DFT results

| compound | symmetry | functional | volume [Å3/atom] |
|---|---|---|---|
| GaAlSe5 | I-4, no. 82 | DFT-LDA | 23 |